- K2RhTe2 (Immm): r2SCAN calculated bandgap 0.00 eV
- Ir2NbGa (P6_3/mmc, hexagonal): PBE D_calc 14.04 g/cm³, signed distance to the hull of all other phases (positive above) 50 meV/atom, cohesive energy E_c 6.55 eV atom⁻¹, density of states at the Fermi level 0.54 per eV per atom
- double perovskite Ba2FeMoO6 (Fm-3m): r2SCAN+U D_calc 6.44 g/cm³
- SBr4 (P2_13, cubic): r2SCAN+rVV10 D_calc 3.58 g/cm³, cohesive energy E_c 1.80 eV atom⁻¹